Computed values

DD-RSH-CAM gives SrCoO6Br [P312] (on the lattice of SrCoO6I) a computed E_gap of 5.09 eV.
DFT (PBEsol) gives rhombohedral In₄AlN₄Sb [R3m, rhombohedral] an enthalpy of formation of 0.03 eV/atom.
In the lab, unstrained GeSe2 (amorphous) shows an optical gap of 2.1 eV (298 K). r2SCAN meta-GGA predicts that tetragonal GeSe₂ [I4̄2d, tetragonal] (-1.5% isotropic strain within the (110) plane) has a computed E_gap of 1.96 eV.
r2SCAN meta-GGA predicts that trigonal BaGaSb [P3m1, trigonal] has an enthalpy of formation of -0.83 eV/atom.